Relaxed structures from a DFT study of Ru on Si's site at the Frank partial of interstitial type in Si (Fd-3m)

They can include metastable forms and reference structures, such as a clean host or a free molecule. Learned potentials proposed many of the starting structures, and made any amorphous part.

The defect in the dipole's cell (RuSi623, charge +1), relaxed in r2SCAN:
624
Lattice="20.0514 -20.3168 -0.0005 20.2121 20.3168 -0.0013 0 0 15.3992" pbc="T T T"
Si 25.358 -12.391 0.019
Si 18.652 -9.756 0.019
Si 14.121 -9.16 0.008
Si 20.901 -9.008 0.036
Si 14.139 -6.768 0.043
Si 25.572 6.784 0.035
Si 18.801 9.019 0.035
Si 25.586 9.177 0
Si 21.049 9.769 0.014
Si 14.335 12.393 0.017
Si 16.61 12.969 -0.001
Si 25.375 -10.047 0.051
Si 27.661 -9.52 0.091
Si 27.658 -7.137 0.099
Si 20.927 -6.657 0.071
Si 29.923 -6.563 0.103
Si 23.207 -5.97 0.085
Si 16.374 -5.895 0.064
Si 29.945 -4.167 0.121
Si 23.252 -3.595 0.119
Si 16.388 -3.515 0.112
Si 25.538 -2.886 0.13
Si 11.801 -2.812 0.119
Si 18.669 -2.736 0.117
Si 21.048 2.75 0.114
Si 27.911 2.822 0.09
Si 23.329 3.529 0.101
Si 16.457 3.601 0.13
Si 23.337 5.91 0.057
Si 16.499 5.977 0.092
Si 9.776 6.559 0.125
Si 18.778 6.668 0.07
Si 12.042 7.139 0.11
Si 12.038 9.522 0.09
Si 14.325 10.049 0.052
Si 25.477 -0.468 0.199
Si 18.722 -0.364 0.18
Si 21.001 0.378 0.174
Si 14.169 2.893 0.16
Si 9.757 4.161 0.173
Si 27.708 0.33 0.273
Si 14.178 0.473 0.273
Si 11.914 -0.295 0.424
Si 8.29 -1.339 1.473
Si 6.001 -1.136 1.602
Ru 30.769 1.344 1.602
Si 33.605 -1.004 1.727
Si 5.938 1.127 1.664
Si 33.123 1.265 1.689
Si 3.826 1.957 1.747
Si 22.071 18.349 1.741
Si 19.711 -19.144 1.765
Si 6.383 -4.769 1.842
Si 8.5 -3.634 1.84
Si 35.732 -1.879 1.785
Si 37.771 1.979 1.753
Si 31.374 3.613 1.839
Si 22.124 16.007 1.839
Si 19.923 19.162 1.765
Si 24.114 -16.06 1.876
Si 17.56 -15.994 1.85
Si 19.755 -15.199 1.865
Si 26.441 -13.251 1.943
Si 13.103 -13.153 1.88
Si 19.757 -12.866 1.903
Si 15.284 -12.205 1.897
Si 21.993 -12.136 1.921
Si 15.287 -9.854 1.93
Si 10.814 -9.57 1.896
Si 17.513 -9.005 1.948
Si 10.86 -7.19 1.89
Si 33.323 -4.747 1.893
Si 35.599 -4.202 1.877
Si 6.36 4.739 1.901
Si 33.384 4.855 1.857
Si 28.851 7.204 1.893
Si 22.199 9.03 1.941
Si 28.898 9.588 1.892
Si 24.427 9.887 1.921
Si 17.704 12.154 1.919
Si 24.432 12.245 1.887
Si 19.938 12.884 1.898
Si 13.252 13.246 1.942
Si 26.615 13.221 1.867
Si 19.928 15.217 1.859
Si 28.74 -10.441 2.019
Si 22.022 -9.797 1.958
Si 24.3 -9.165 1.977
Si 30.997 -7.493 2.019
Si 24.333 -6.795 2.005
Si 17.529 -6.646 1.985
Si 26.621 -6.165 2.023
Si 12.982 -6.028 1.971
Si 19.792 -5.874 2
Si 26.691 -3.74 2.042
Si 12.971 -3.592 2.034
Si 19.826 -3.511 2.037
Si 28.986 -3.052 2.042
Si 22.117 -2.783 2.048
Si 15.233 -2.734 2.044
Si 24.495 2.747 2.028
Si 19.893 3.529 2.035
Si 26.758 3.606 2.014
Si 19.922 5.892 1.997
Si 26.731 6.043 1.962
Si 13.109 6.205 2.039
Si 22.185 6.667 1.978
Si 15.391 6.822 2.014
Si 8.695 7.495 2.034
Si 15.412 9.186 1.979
Si 17.687 9.818 1.956
Si 10.956 10.442 2.018
Si 29.012 -0.524 2.118
Si 22.153 -0.408 2.106
Si 24.431 0.349 2.141
Si 17.579 0.422 2.112
Si 17.603 2.798 2.057
Si 10.791 3.155 2.133
Si 13.072 3.798 2.076
Si 15.309 -0.339 2.17
Si 10.872 0.717 2.425
Si 8.816 -0.068 3.336
Si 5.021 -1.927 3.549
Si 31.056 0.169 3.477
Si 34.528 1.934 3.486
Si 36.708 1.187 3.641
Si 7.14 1.595 3.583
Si 20.731 -18.34 3.692
Si 32.538 -1.649 3.691
Si 2.864 -1.157 3.656
Si 36.816 -1.126 3.682
Si 2.82 1.157 3.673
Si 18.903 18.359 3.688
Si 20.828 -15.998 3.785
Si 23.046 -15.26 3.804
Si 16.479 -15.224 3.786
Si 16.436 -12.9 3.819
Si 23.079 -12.945 3.843
Si 18.649 -12.092 3.832
Si 11.96 -10.22 3.825
Si 9.709 -6.538 3.804
Si 5.178 -4.217 3.757
Si 9.726 -4.147 3.789
Si 32.257 -3.931 3.837
Si 7.441 3.881 3.822
Si 30.037 4.131 3.754
Si 34.531 4.226 3.78
Si 30.014 6.541 3.794
Si 32.132 7.732 3.807
Si 25.586 9.178 3.848
Si 27.747 10.246 3.815
Si 21.051 12.111 3.825
Si 27.788 12.613 3.796
Si 23.263 12.919 3.808
Si 16.612 12.966 3.836
Si 23.221 15.241 3.769
Si 16.631 15.284 3.791
Si 18.85 16.016 3.778
Si 25.36 -12.388 3.868
Si 25.377 -10.043 3.9
Si 18.658 -9.75 3.869
Si 27.663 -9.514 3.939
Si 14.124 -9.156 3.858
Si 20.908 -9.001 3.886
Si 27.659 -7.128 3.947
Si 14.14 -6.765 3.894
Si 20.937 -6.649 3.919
Si 29.919 -6.537 3.948
Si 23.22 -5.96 3.934
Si 16.376 -5.893 3.914
Si 27.957 2.838 3.937
Si 23.333 3.53 3.945
Si 23.338 5.911 3.904
Si 16.499 5.977 3.941
Si 18.779 6.668 3.919
Si 25.572 6.785 3.882
Si 18.801 9.02 3.883
Si 12.038 9.523 3.94
Si 21.05 9.769 3.863
Si 14.325 10.049 3.903
Si 14.337 12.392 3.868
Si 29.936 -4.125 3.968
Si 23.274 -3.583 3.963
Si 16.39 -3.514 3.962
Si 25.574 -2.881 3.979
Si 11.8 -2.811 3.969
Si 18.671 -2.735 3.966
Si 18.725 -0.364 4.027
Si 21.005 0.379 4.018
Si 21.052 2.751 3.961
Si 14.168 2.894 4.01
Si 16.457 3.602 3.979
Si 9.756 4.161 4.023
Si 9.775 6.559 3.975
Si 12.042 7.139 3.96
Si 25.645 -0.467 4.056
Si 14.176 0.473 4.122
Si 27.964 0.327 4.15
Si 11.912 -0.295 4.274
Si 8.287 -1.338 5.324
Si 5.998 -1.136 5.452
Si 5.935 1.126 5.514
Si 33.74 1.164 5.491
Si 31.462 1.413 5.476
Si 19.695 -19.142 5.604
Si 35.86 -1.952 5.62
Si 33.76 -1.104 5.579
Si 3.823 1.957 5.598
Si 37.75 1.984 5.581
Si 22.066 18.351 5.589
Si 19.915 19.163 5.611
Si 24.114 -16.06 5.726
Si 17.564 -15.991 5.704
Si 19.759 -15.201 5.717
Si 13.095 -13.183 5.73
Si 15.277 -12.216 5.747
Si 10.812 -9.568 5.747
Si 10.859 -7.188 5.74
Si 6.382 -4.768 5.691
Si 35.634 -4.251 5.729
Si 8.5 -3.634 5.69
Si 31.22 3.703 5.71
Si 33.335 4.812 5.705
Si 28.857 7.199 5.732
Si 28.898 9.585 5.735
Si 24.432 12.245 5.736
Si 19.939 12.884 5.746
Si 26.615 13.221 5.716
Si 19.929 15.215 5.706
Si 22.123 16.009 5.687
Si 26.441 -13.25 5.792
Si 19.756 -12.869 5.753
Si 21.991 -12.141 5.771
Si 15.283 -9.86 5.78
Si 22.016 -9.804 5.808
Si 24.292 -9.177 5.828
Si 17.512 -9.008 5.797
Si 17.53 -6.647 5.834
Si 12.981 -6.027 5.821
Si 19.794 -5.873 5.847
Si 33.343 -4.752 5.765
Si 6.36 4.74 5.75
Si 19.923 5.892 5.846
Si 26.733 6.045 5.808
Si 22.186 6.667 5.826
Si 22.199 9.03 5.79
Si 15.412 9.186 5.83
Si 17.686 9.82 5.804
Si 24.427 9.887 5.77
Si 17.703 12.158 5.765
Si 13.258 13.242 5.797
Si 28.741 -10.438 5.868
Si 30.999 -7.482 5.865
Si 24.317 -6.813 5.858
Si 26.598 -6.197 5.878
Si 26.644 -3.789 5.905
Si 12.97 -3.591 5.883
Si 19.832 -3.51 5.883
Si 28.923 -3.144 5.949
Si 22.126 -2.781 5.891
Si 15.232 -2.734 5.893
Si 22.18 -0.405 5.93
Si 17.604 2.798 5.905
Si 24.499 2.751 5.87
Si 19.894 3.529 5.882
Si 26.759 3.61 5.854
Si 13.072 3.797 5.925
Si 13.109 6.205 5.888
Si 15.391 6.822 5.863
Si 8.695 7.497 5.884
Si 10.956 10.449 5.864
Si 15.31 -0.339 6.018
Si 17.58 0.422 5.958
Si 24.471 0.353 5.958
Si 10.791 3.154 5.982
Si 28.871 -0.703 6.23
Si 10.868 0.716 6.275
Si 8.81 -0.067 7.188
Si 30.88 0.06 7.252
Si 5.018 -1.928 7.4
Si 7.131 1.595 7.437
Si 20.718 -18.343 7.539
Si 32.557 -1.592 7.485
Si 2.86 -1.158 7.506
Si 36.84 -1.139 7.548
Si 2.81 1.157 7.52
Si 36.807 1.176 7.532
Si 34.661 1.953 7.459
Si 20.829 -16.001 7.637
Si 16.474 -15.219 7.633
Si 5.178 -4.218 7.608
Si 9.726 -4.146 7.639
Si 29.969 4.184 7.643
Si 34.519 4.245 7.627
Si 27.789 12.61 7.644
Si 23.221 15.241 7.618
Si 18.861 16.009 7.632
Si 18.924 18.352 7.551
Si 23.046 -15.264 7.655
Si 16.437 -12.897 7.669
Si 23.078 -12.949 7.694
Si 25.358 -12.392 7.718
Si 18.649 -12.093 7.682
Si 11.961 -10.223 7.673
Si 18.655 -9.752 7.719
Si 14.122 -9.157 7.707
Si 20.904 -9.005 7.736
Si 14.14 -6.766 7.742
Si 9.709 -6.538 7.655
Si 32.259 -3.881 7.675
Si 7.44 3.879 7.672
Si 29.994 6.57 7.663
Si 25.574 6.785 7.731
Si 32.129 7.73 7.656
Si 18.801 9.021 7.732
Si 25.586 9.178 7.698
Si 21.05 9.769 7.712
Si 27.748 10.242 7.664
Si 21.051 12.111 7.675
Si 14.339 12.389 7.723
Si 23.264 12.919 7.657
Si 16.618 12.953 7.693
Si 16.646 15.267 7.657
Si 25.375 -10.047 7.751
Si 27.661 -9.52 7.79
Si 27.659 -7.137 7.801
Si 20.93 -6.654 7.77
Si 29.924 -6.557 7.809
Si 23.209 -5.967 7.785
Si 16.376 -5.894 7.762
Si 29.944 -4.16 7.845
Si 23.257 -3.591 7.818
Si 16.391 -3.514 7.809
Si 25.544 -2.883 7.837
Si 11.8 -2.811 7.818
Si 18.672 -2.735 7.812
Si 21.053 2.751 7.807
Si 27.908 2.832 7.799
Si 23.334 3.528 7.791
Si 16.457 3.602 7.827
Si 23.34 5.91 7.752
Si 16.5 5.977 7.79
Si 9.775 6.558 7.824
Si 18.779 6.669 7.768
Si 12.041 7.14 7.808
Si 12.037 9.524 7.787
Si 14.325 10.046 7.754
Si 25.542 -0.461 7.939
Si 18.733 -0.363 7.867
Si 21.018 0.379 7.852
Si 14.168 2.893 7.858
Si 9.755 4.16 7.873
Si 14.175 0.473 7.969
Si 11.912 -0.295 8.122
Si 27.8 0.311 8.075
Si 8.282 -1.339 9.174
Si 31.373 1.351 9.231
Si 5.992 -1.136 9.305
Si 33.734 -1.108 9.418
Si 5.921 1.125 9.368
Si 33.658 1.154 9.35
Si 22.074 18.349 9.446
Si 19.725 -19.145 9.479
Si 6.383 -4.773 9.543
Si 8.499 -3.635 9.541
Si 35.84 -1.947 9.472
Si 3.804 1.953 9.454
Si 37.792 1.984 9.476
Si 31.194 3.655 9.54
Si 22.129 16.007 9.54
Si 19.926 19.16 9.474
Si 24.113 -16.065 9.577
Si 17.561 -15.99 9.553
Si 19.756 -15.202 9.566
Si 26.439 -13.254 9.642
Si 13.085 -13.199 9.578
Si 19.755 -12.87 9.604
Si 15.268 -12.225 9.596
Si 21.989 -12.143 9.621
Si 15.277 -9.868 9.629
Si 10.812 -9.57 9.596
Si 17.506 -9.014 9.647
Si 10.859 -7.19 9.59
Si 33.333 -4.739 9.603
Si 35.627 -4.249 9.577
Si 6.358 4.737 9.6
Si 33.31 4.791 9.555
Si 28.843 7.217 9.596
Si 22.2 9.03 9.64
Si 28.892 9.595 9.595
Si 24.428 9.887 9.621
Si 17.708 12.15 9.62
Si 24.432 12.245 9.587
Si 19.941 12.881 9.598
Si 26.617 13.215 9.569
Si 13.254 13.251 9.644
Si 19.936 15.212 9.561
Si 28.74 -10.444 9.719
Si 22.012 -9.808 9.658
Si 24.288 -9.182 9.677
Si 31.001 -7.499 9.72
Si 24.31 -6.819 9.707
Si 17.523 -6.652 9.684
Si 26.591 -6.203 9.727
Si 12.982 -6.028 9.671
Si 19.786 -5.879 9.698
Si 12.971 -3.592 9.732
Si 19.819 -3.516 9.734
Si 22.107 -2.787 9.744
Si 15.234 -2.734 9.741
Si 24.478 2.749 9.728
Si 19.894 3.529 9.73
Si 26.738 3.607 9.717
Si 19.923 5.894 9.695
Si 26.726 6.046 9.663
Si 13.109 6.205 9.737
Si 22.186 6.668 9.675
Si 15.392 6.82 9.713
Si 8.693 7.492 9.734
Si 15.414 9.182 9.68
Si 17.689 9.814 9.657
Si 10.957 10.438 9.716
Si 26.628 -3.796 9.754
Si 28.907 -3.157 9.8
Si 22.134 -0.41 9.794
Si 17.581 0.422 9.8
Si 24.398 0.352 9.833
Si 17.604 2.798 9.753
Si 10.791 3.154 9.832
Si 13.072 3.797 9.774
Si 15.311 -0.339 9.863
Si 28.826 -0.72 10.079
Si 10.872 0.716 10.124
Si 8.814 -0.067 11.033
Si 30.838 0.069 11.093
Si 5.016 -1.928 11.254
Si 32.521 -1.585 11.328
Si 7.136 1.595 11.28
Si 34.601 1.939 11.315
Si 20.71 -18.345 11.423
Si 2.858 -1.158 11.366
Si 36.823 -1.139 11.4
Si 2.804 1.155 11.39
Si 36.761 1.175 11.387
Si 18.91 18.355 11.404
Si 20.826 -16.003 11.487
Si 23.045 -15.266 11.504
Si 16.466 -15.226 11.481
Si 23.075 -12.951 11.544
Si 16.43 -12.904 11.518
Si 18.643 -12.098 11.532
Si 11.96 -10.228 11.522
Si 9.71 -6.539 11.505
Si 5.177 -4.218 11.459
Si 9.727 -4.147 11.488
Si 32.249 -3.878 11.521
Si 7.441 3.88 11.521
Si 29.971 4.162 11.484
Si 34.509 4.235 11.472
Si 29.998 6.554 11.507
Si 32.126 7.724 11.504
Si 27.75 10.238 11.527
Si 21.051 12.11 11.528
Si 27.79 12.607 11.502
Si 23.263 12.919 11.509
Si 16.617 12.955 11.542
Si 23.22 15.241 11.473
Si 16.644 15.27 11.503
Si 18.858 16.011 11.481
Si 25.356 -12.395 11.568
Si 25.372 -10.051 11.6
Si 18.65 -9.757 11.569
Si 27.658 -9.525 11.639
Si 14.12 -9.16 11.557
Si 20.899 -9.01 11.585
Si 27.653 -7.143 11.649
Si 14.138 -6.768 11.593
Si 20.924 -6.659 11.619
Si 23.202 -5.973 11.635
Si 16.373 -5.896 11.613
Si 27.904 2.816 11.648
Si 23.322 3.533 11.646
Si 23.335 5.913 11.605
Si 16.5 5.976 11.641
Si 18.78 6.668 11.62
Si 25.57 6.787 11.585
Si 18.801 9.02 11.586
Si 25.586 9.179 11.55
Si 12.039 9.519 11.639
Si 21.051 9.768 11.564
Si 14.325 10.046 11.601
Si 14.339 12.39 11.566
Si 29.92 -6.566 11.656
Si 29.934 -4.171 11.69
Si 23.244 -3.597 11.666
Si 16.387 -3.516 11.66
Si 25.528 -2.892 11.686
Si 11.802 -2.812 11.668
Si 18.666 -2.737 11.664
Si 18.711 -0.365 11.721
Si 20.982 0.379 11.709
Si 21.043 2.751 11.66
Si 14.17 2.894 11.708
Si 16.459 3.6 11.678
Si 9.756 4.159 11.723
Si 9.775 6.557 11.674
Si 12.042 7.137 11.659
Si 25.513 -0.469 11.783
Si 14.181 0.473 11.819
Si 27.771 0.286 11.926
Si 11.916 -0.295 11.971
Si 8.29 -1.338 13.022
Si 31.306 1.327 13.119
Si 6.002 -1.137 13.152
Si 5.94 1.126 13.215
Si 33.602 1.163 13.23
Si 19.664 -19.143 13.347
Si 35.811 -1.939 13.323
Si 33.7 -1.102 13.266
Si 3.829 1.956 13.301
Si 22.057 18.352 13.301
Si 19.903 19.162 13.332
Si 24.114 -16.061 13.427
Si 17.555 -15.998 13.399
Si 19.751 -15.207 13.414
Si 13.084 -13.202 13.427
Si 15.266 -12.226 13.446
Si 10.813 -9.573 13.446
Si 10.859 -7.192 13.44
Si 6.383 -4.768 13.392
Si 33.337 -4.746 13.439
Si 35.626 -4.245 13.422
Si 8.501 -3.634 13.39
Si 37.708 1.975 13.355
Si 31.204 3.639 13.376
Si 33.312 4.789 13.404
Si 24.432 12.244 13.437
Si 19.938 12.884 13.45
Si 26.615 13.221 13.418
Si 19.927 15.216 13.413
Si 22.122 16.01 13.392
Si 26.441 -13.251 13.492
Si 19.749 -12.875 13.453
Si 21.984 -12.148 13.471
Si 15.277 -9.869 13.479
Si 22.007 -9.813 13.507
Si 24.282 -9.189 13.527
Si 17.505 -9.014 13.497
Si 17.523 -6.653 13.534
Si 12.981 -6.029 13.521
Si 19.786 -5.88 13.549
Si 6.36 4.739 13.45
Si 19.922 5.892 13.548
Si 26.729 6.043 13.512
Si 22.184 6.667 13.528
Si 28.864 7.18 13.459
Si 22.199 9.029 13.492
Si 15.413 9.185 13.529
Si 28.903 9.572 13.453
Si 17.686 9.821 13.509
Si 24.427 9.886 13.472
Si 17.702 12.159 13.475
Si 13.255 13.246 13.487
Si 28.74 -10.442 13.569
Si 31.002 -7.499 13.567
Si 24.302 -6.828 13.556
Si 26.58 -6.217 13.576
Si 26.612 -3.817 13.598
Si 12.97 -3.592 13.583
Si 19.818 -3.517 13.586
Si 28.88 -3.178 13.632
Si 22.106 -2.788 13.596
Si 15.232 -2.734 13.593
Si 22.112 -0.411 13.639
Si 24.474 2.75 13.575
Si 17.603 2.797 13.606
Si 19.892 3.528 13.585
Si 26.738 3.611 13.558
Si 13.073 3.797 13.625
Si 13.11 6.204 13.588
Si 15.392 6.822 13.563
Si 8.695 7.494 13.584
Si 10.958 10.438 13.565
Si 15.309 -0.339 13.718
Si 17.579 0.421 13.661
Si 24.365 0.355 13.665
Si 10.792 3.154 13.682
Si 28.82 -0.752 13.885
Si 10.875 0.716 13.973
Si 8.819 -0.069 14.885
Si 30.786 0.016 15.008
Si 5.023 -1.927 15.099
Si 7.143 1.595 15.133
Si 20.731 -18.342 15.247
Si 32.492 -1.606 15.18
Si 2.867 -1.157 15.208
Si 2.821 1.156 15.223
Si 20.827 -15.999 15.336
Si 16.47 -15.232 15.327
Si 5.178 -4.217 15.307
Si 9.727 -4.147 15.338
Si 36.784 -1.133 15.26
Si 36.648 1.179 15.278
Si 34.446 1.915 15.259
Si 34.516 4.224 15.315
Si 27.789 12.611 15.347
Si 23.221 15.241 15.319
Si 18.847 16.016 15.333
Si 18.88 18.361 15.261
Si 23.045 -15.262 15.354
Si 16.429 -12.907 15.367
Si 23.077 -12.947 15.393
Si 18.642 -12.098 15.381
Si 11.958 -10.229 15.372
Si 9.709 -6.539 15.354
Si 32.259 -3.898 15.357
Si 7.442 3.881 15.371
Si 30.031 4.082 15.359
Si 30.013 6.512 15.386
Si 32.126 7.72 15.355
Si 27.747 10.244 15.368
Si 21.051 12.111 15.376
Si 23.263 12.919 15.358
Si 16.627 15.289 15.363
